Simulation summary

formula; space group; system; functional; remark; result; observed
Ga3K2; I4/mmm; -; HISS+SOC; -; calculated energy gap 0.84 eV; -
CuO; R3m; +2.4% equibiaxial strain in (0001); DFT (PBEsol); -; "electronic density of states near the Fermi level (within about 0.2 eV) 1.269 states/eV per atom; energy difference ΔE with respect to the unstrained lattice 5.506 meV per atom; half-trace of the in-plane stress tensor (compression negative) 3.432 GPa"; -
Cu4MnS5; I-4; -; BEEF-vdW; doubtful: the smearing may have much effect on the result; net spin moment 0.11 μB per atom; -
AuBiCa; P63mc; +3% equibiaxial strain in (0001); LAK; -; "589 nm reflectivity 53.63 %; real refractive index (589 nm) 3.923; 589 nm extinction coefficient 3.099; real refractive index (193 nm) 0.861; 193 nm extinction coefficient 1.847"; -
perfluoronaphthalene (C10F8); -; +2.4% axial strain in the [010] direction; rev-vdW-DF2; doubtful; electron effective mass m* 8.06 m₀; -
Co4MoNb; F-43m; -; DFT (r2SCAN); -; cell volume per atom 12.1 Å3/atom; -
As4N6O; Pnnm; -; HSE06+BSE; -; 589 nm refractive index with excitonic contributions included 2.133; -
Ga4Al3InAs6Sb2; Cm; +2.4% uniaxial strain along [100]; r2SCANh; -; calculated smallest valence-to-conduction band gap at the same k-point 1.035 eV; -
C3Sn2Zr5; R-3m; cell parameters taken from Zr5Zn2C3; hybrid DFT (HSE06); -; electronic density of states near the Fermi level (within about 0.2 eV) 0.237 states/eV per atom; -
AlBa2BiO6; Fm-3m; -; r2SCAN+rVV10; -; E_form -2.58 eV/atom; -
B4Ta3Ti; Pmm2; +2.4% axial strain in the [001] direction; DFT (r2SCAN); -; cell volume per atom 11.2 Å3/atom; -
Ge2PbSi5; Pmm2; -; DFT (PBEsol); -; E_form 0.17 eV/atom; -
Mn7Ni; Im-3m; -; PET-OMat-S (machine-learned potential); -; "elastic stiffness c11 35.58 GPa; elastic stiffness c12 37.12 GPa; elastic stiffness c44 100.9 GPa"; -
Cu7W6; R-3m; -; PET-OMat-S (machine-learned potential); without LO-TO splitting; top zone-centre optical mode 365 cm-1; -
CdCl2Mg; C2/m; -; vdW-DF-C09; -; "G_VRH 14.46 GPa; Young's modulus (Voigt–Reuss–Hill average) 37.13 GPa; total energy with respect to the R-3m structure -49.69 meV per atom; Poisson's ratio (Voigt–Reuss–Hill average) 0.284"; -
magnesiochromite (Cr2MgO4); -; -; DFT (PBEsol); not the ground state; "D_calc 4.420 g/cm^3; average nearest-neighbor distance 1.979 angstrom; length of lattice vector a 8.330 angstrom; average nearest-neighbor distance at the 6-coordinate Cr site 1.988 angstrom"; density 4.41 g/cm³ (spinel, specific gravity), a = 8.333 Å (picrochromite, spinel, 299 K, X-ray diffraction)
Co5CuIn6; Cmmm; -; DFT (r2SCAN); "doubtful; without LO-TO splitting"; top zone-centre optical mode 209 cm-1; -
Ag2As4Ca3Sn2; P-3m1; +1% equibiaxial strain in (0001); rev-vdW-DF2; -; "electronic density of states near the Fermi level (within about 0.4 eV) 0.164 states/eV per atom; energy difference ΔE with respect to the unstrained lattice 1.893 meV per atom; half-trace of the in-plane stress tensor (compression negative) 1.305 GPa"; -
Fe3Hf4Zn; P4/mmm; -; HSE03+SOC; -; cell volume per atom 16.0 Å3/atom; -
CoIr2Mn4; R-3m; -; DFT (r2SCAN); -; "electronic density of states near the Fermi level (within about 0.2 eV) 1.198 states/eV per atom; electron spin polarization in an energy window around EF 14.63 %; maximum spin magnetic moment on a single atom 3.741 μB"; -
OSb3Se3; P63/m; -; DFT (r2SCAN); -; "length of lattice vector a 8.483 angstrom; unit cell dimension c 5.966 angstrom; D_calc 5.522 g/cm^3; average nearest-neighbor distance 2.412 angstrom"; -
In2S8Zn5; I-4m2; -; DFT (PBEsol); -; cell volume per atom 21.1 Å3/atom; -
Ag6LaSi2; P4/mmm; -; hybrid DFT (HSE06); -; E_form -0.24 eV/atom; -
P3W2; C2/m; -; DFT (r2SCAN); -; "length of lattice vector a 12.71 angstrom; lattice parameter b 3.219 angstrom; unit cell dimension c 9.254 angstrom; D_calc 9.834 g/cm^3; average nearest-neighbor distance 2.385 angstrom; lattice angle β of the conventional cell 124.8 °"; -